Calculated properties

[optB88-vdW] ZnSnAsSb (Cc): computed bandgap = 0.00 eV
[r²SCAN] monoclinic Sn4SiGe3 (Cm, No. 8): average volume per atom = 28.4 Å³/atom